| compound | space group | theory | result |
|---|---|---|---|
| Cd4STe3 | #160 | r²SCAN | volume per atom 32.7 Å³ per atom |
| Ti2ReIr2CoAl2 | #115 | r²SCAN | density of states N(E) averaged over approximately E_F ± 0.2 eV 0.372 states/eV per atom; spin polarization near the Fermi level 16.71 %; isotropic shear modulus μ (Hill approximation) 116.7 GPa; Hill Young's modulus E_H 298.2 GPa; C11 396.3 GPa; C12 111.5 GPa |